1. Al$_4$Ru$_5$Ti (P4/mmm), neutral Al monovacancy (site 2 of 2), 40-atom cell: DFT-r2SCAN mean density of states in a window of roughly ±0.4 eV centred on E$_F$ 0.731 states/eV per atom
2. Ag$_2$CaSr (Pmma), neutral Ag monovacancy (next to 2 Ag, 6 Ca and 1 Sr), 32-atom cell: DFT (LDA) mean density of states in a window of roughly ±0.4 eV centred on E$_F$ 0.572 states/eV per atom
3. Zn$_2$Pd$_5$Mg (I4/mmm), neutral Pd monovacancy (13-fold site), 32-atom cell: DFT-HSE06 mean density of states in a window of roughly ±0.4 eV centred on E$_F$ 0.178 states/eV per atom
4. TaNb2Fe8Al (P3m1), Co substituting for Fe (site 2 of 4), 1 in 24: DFT-r2SCAN mean density of states in a window of roughly ±0.4 eV centred on E$_F$ 0.784 states/eV per atom, spin polarization ratio near the Fermi energy 17.05 %, total spin magnetic moment of the cell 47.69 μB, largest single-site spin moment (m$_{max}$) 2.502 μB
5. In2AlSb3 (Pmmn), neutral F interstitial, 24-atom cell: DFT-PBEsol mean density of states in a window of roughly ±0.4 eV centred on E$_F$ 0.370 states/eV per atom
6. Ga$_5$InSr$_5$ (P-6m2), substitutional Ca on the Sr site (5-fold site), 1 in 15: DFT-HSE06 mean density of states in a window of roughly ±0.4 eV centred on E$_F$ 0.458 states/eV per atom
7. Ir$_3$RuCa$_2$Si$_4$ (P-4m2), substitutional Sr on the Ca site, 1 in 8: DFT-PBEsol mean density of states in a window of roughly ±0.4 eV centred on E$_F$ 0.459 states/eV per atom
8. HfNiAl (P-62m): MGGAC mean density of states in a window of roughly ±0.4 eV centred on E$_F$ 0.392 states/eV per atom